First-principles data

With transition-state theory on r²SCAN+rVV10, we obtain for the reaction Si-O + NH3 → Si-NH2 + H-O of one molecule with one Si-O bond in BSG (Si₃₀B₈O₇₂, B:Si = 4:15) (at one 1.61 Å bond picked as typical, with the attacked Si bonded to 4 O, and the leaving O to 2 Si at an angle of 148° to the bond) (remark: not checked against measurements; the glass is a bond-switching model; no tunnelling or back reaction) a log10 of the pre-exponential factor in s⁻¹ at 25 °C, including the zero-point contribution of 9.8, a decadic logarithm of the rate coefficient in s⁻¹ for a molecule in the site neighbouring the bond at 400 °C of -4.4, a log10 per-bond rate (s⁻¹, equilibrated with 1 bar of gas, 400 °C) of -6.4, a log10 of the pre-exponential factor in s⁻¹ at 400 °C, including the zero-point contribution of 9.4, a decadic logarithm of the rate coefficient in s⁻¹ for a molecule in the site neighbouring the bond at 900 °C of 1.2 and a log10 per-bond rate (s⁻¹, equilibrated with 1 bar of gas, 900 °C) of -1.7.

With transition-state theory on r²SCAN+rVV10, we obtain for the reaction P=O + H2 → P(H)-OH of one molecule with one P=O bond in BPSG with an atomic ratio B:P:Si = 3:2:14 (modeled as Si₂₈B₆P₄O₇₅) (at one 1.46 Å bond picked for a low transition state, with the attacked P bonded to O at 1.46, O at 1.55, O at 1.57 and O at 1.57 Å, and the double bond's O to 1 P) (remark: not checked against measurements; the glass is a bond-switching model; the highest of 2 saddles; rough, as the saddle's unstable mode wasn't resolved; a higher saddle may lie on the way; no tunnelling or back reaction) a log10 of the pre-exponential factor in s⁻¹ at 900 °C, including the zero-point contribution of 11.0.

With transition-state theory on r²SCAN+rVV10, we obtain for the reaction Ge-Se + HCl → Ge-Cl + H-Se of one molecule with one Ge-Se bond in amorphous GeSe2 (at one 2.44 Å bond picked for a low transition state, with the attacked Ge bonded to 2 Se, and the leaving Se to 2 Ge at an angle of 94° to the bond) (remark: not checked against measurements; a learned potential made the glass; the attacked bond doesn't fully break; no tunnelling or back reaction) a log10 of the pre-exponential factor in s⁻¹ at 900 °C, including the zero-point contribution of 12.9.

With transition-state theory on r²SCAN+rVV10, we obtain for the reaction Si-H + HCl → Si-Cl + H2 of one molecule with one Si-H bond in Si-rich a-SiN:H with 13 at.% H (Si₅₂N₅₆H₁₆ model) (at one 1.49 Å bond picked as typical, with the attacked Si bonded to 1 H, 1 N and 2 Si, and the leaving H to 1 Si) (remark: not checked against measurements; the glass is a bond-switching model; no tunnelling or back reaction) a log10 of the pre-exponential factor in s⁻¹ at 900 °C, including the zero-point contribution of 12.7.

With transition-state theory on r²SCAN+rVV10, we obtain for the reaction Si-C + HBr → Si-Br + H-C of one molecule with one Si-C bond in amorphous SiOC (9 at.% C, no H, modeled as Si₄₂C₁₀O₆₄) (at one 1.97 Å bond picked for a low product, with the attacked Si bonded to 3 O and 1 C, and the leaving C to 4 Si at angles of 100°, 110° and 111° to the bond) (remark: not checked against measurements; the glass is a bond-switching model; other bonds change too; the highest of 2 saddles; a higher saddle may lie on the way; no tunnelling or back reaction) a log10 of the pre-exponential factor in s⁻¹ at 25 °C, including the zero-point contribution of 10.5, a decadic logarithm of the rate coefficient in s⁻¹ for a molecule in the site neighbouring the bond at 400 °C of -2.7, a log10 per-bond rate (s⁻¹, equilibrated with 1 bar of gas, 400 °C) of -6.3, a log10 of the pre-exponential factor in s⁻¹ at 400 °C, including the zero-point contribution of 11.1, a decadic logarithm of the rate coefficient in s⁻¹ for a molecule in the site neighbouring the bond at 900 °C of 3.3 and a log10 per-bond rate (s⁻¹, equilibrated with 1 bar of gas, 900 °C) of -1.4.

With transition-state theory on r²SCAN+rVV10, we obtain for the reaction Al-O + NH3 → Al-NH2 + H-O of one molecule with one Al-O bond in amorphous Al2SiO5 (at one 1.8 Å bond picked as typical, with the attacked Al bonded to 4 O, and the leaving O to 3 Al at angles of 123° and 127° to the bond) (remark: not checked against measurements; a learned potential made the glass; other bonds change too; includes the molecule's move from another atom, where it may react more easily; the attacked bond doesn't fully break; no tunnelling or back reaction) a log10 of the pre-exponential factor in s⁻¹ at 25 °C, including the zero-point contribution of 15.3, a log10 of the pre-exponential factor in s⁻¹ at 400 °C, including the zero-point contribution of 14.2 and a log10 of the pre-exponential factor in s⁻¹ at 900 °C, including the zero-point contribution of 13.9.